Simulation summary

ScTiSb [P4/nmm], ion: Ti, by: vacancy, directions: 1 by r²SCAN+rVV10 (on a learned potential's structures, which DFT didn't relax again where its forces were small, with any size correction from that potential's own relaxations) → migration barrier for Ti by vacancies along the easiest path 0.97 eV